Computed values

LaYSc2O6 (space group Cm) | LDA | shortest nearest-neighbor distance 1.971 Å
Cd2Hg3SeTe4 (space group Cm) | PET-OMat-S (machine-learned potential) | atomic volume 35 A^3/atom
Nb2TaCN2(001) surface (space group Immm), 14.0 Å thick | PET-OMat-S (machine-learned potential) | surface energy γ 1.4 J/m²
NbTa3Hf2N6 (space group P-6m2), neutral B interstitial, 48-atom cell, chemical potentials of the pure elements | r2SCAN (remark: doubtful: it includes the strain energy of another functional's geometry) | E_f 4.1 eV
V2InYO8 (space group I-4), neutral vacancy on the vanadium sublattice (site 1 of 2), 24-atom supercell | r2SCAN (remark: doubtful) | max. atomic spin moment m_s 0.935 μ_B
W3MoS6O2 (space group Cm) | LDA | average electron effective mass 0.89 m₀
V2C(10-10) surface (space group P-3m1), 12.4 Å thick | LDA (remark: doubtful: it includes the strain energy of another functional's geometry) | surface energy γ 3.7 J/m²
Al2RhCo(110) surface (space group P4/mmm), 4.2 Å thick | r2SCAN+rVV10 | density of states within about 0.2 eV of the Fermi energy 0.552 states/eV per atom | spin polarisation near the Fermi level -16.48 % | max. atomic spin moment m_s 1.549 μ_B
FeCoPtNi (space group Pm) | r2SCAN | density of states within about 0.4 eV of the Fermi energy 0.786 states/eV per atom | spin polarisation near the Fermi level -60.42 % | max. atomic spin moment m_s 3.056 μ_B
InBr3 (space group C2/m), 2D sheet, 2-layer-thick film | PBE+D3(BJ) | theoretical lowest direct band-gap energy E_dir 2.768 eV
TaAgS3 (space group Cmcm), As atom occupying a S lattice site (4-fold site), substitution level 1/18 | PBEsol | substitution energy 1.6 eV
GeSb2Te4(10-11) surface (space group R-3m), 7.3 Å thick | PBE (remark: doubtful: it includes the strain energy of another functional's geometry) | surface energy γ 0.2 J/m²
hexagonal Ni2P(10-10) surface, 10.1 Å thick | r2SCAN | electron work function 5.0 eV
Al2Ga2ZnPt (space group R3m), Cd atom occupying an Al lattice site (4-fold site), 12.5% Cd substitution | PBEsol | unit-cell parameter a 4.195 Å | c-axis length 20.67 Å | ⟨d_NN⟩ (dopant site, 4-fold coordination) 2.644 Å | ΔV_atom/V_atom 1.235 %
MoTaC2 (space group P-6m2) | PBEsol (remark: without LO-TO splitting) | highest phonon wavenumber at q = 0 (without LO–TO splitting) 725 cm^-1
Mo2NbTi(010) surface (space group Imm2), 4.4 Å thick | r2SCAN+rVV10 (remark: doubtful: it includes the strain energy of another functional's geometry) | surface energy γ 2.8 J/m²